First-principles data

* 24H-CdI2, 2D sheet, 4 monolayers: PBE0@PBE EA 3.33 eV
* K4SeTe (R-3m), (11-20) surface, 8.3 Å film: GGA-PBE EA 2.07 eV
* Ga2AlN3 (P3m1), (11-20) surface, 8.0 Å film: RPBE EA 3.78 eV
* GeP, neutral Ge vacancy (site 3 of 3) in a sheet, periodic cell with 36 atoms: GGA-PBE EA 4.91 eV
* tetragonal SrTiO3 (I4/mcm), (100) surface, 5.5 Å film: GGA-PBEsol EA 2.39 eV [observed: SrTiO3 (Pm-3m): electron affinity = 3.9 eV]
* GaInSeTe (R3m, no. 160), 2D sheet, 1 monolayer: DFT-LDA (remark: doubtful) EA 3.83 eV
* ordered AlAs0.5Sb0.5(11-20) (P3m1, no. 156), 10.4 Å thin film: PBE+D3 EA 4.00 eV
* rhombohedral SnCdO3(11-20), 11.0 Å thin film: GGA-PBE EA 5.68 eV
* GaInPAs, film with its surfaces parallel to the (11-20) planes, slab thickness of about 8 Å, surface indexed in the ordered cell: HSE06@PBE EA 3.50 eV
* MnVO4 (Pmn21), (100) surface, 4.3 Å film: WC EA 5.89 eV
* WSeTe (Pm, no. 6), 2D sheet, 1 monolayer: GGA-PBEsol EA 3.70 eV
* SrCdSnH2 (strontium cadmium tin hydride) (P3m1, no. 156), (11-20) face, 9.5 Å thin film: RPBE EA 3.24 eV
* Ga6Se5S, sheet: r²SCAN (remark: doubtful) EA 3.62 eV
* Na3As-type Na3Sb(10-11), 8.3 Å thin film: revPBE EA 2.25 eV [observed: Na3Sb (P63/mmc): electron affinity = 2.1 eV]
* Ta2O5 (tantalum oxide) (Cmmm, no. 65), (010) face, 19.5 Å thin film: RPBE EA 4.70 eV [observed: Ta2O5 (phase not stated): electron affinity = 3.3 eV]
* ZnS, (10-10) film, about 13 Å thick, with O for the outermost S: GGA-PBEsol EA 4.15 eV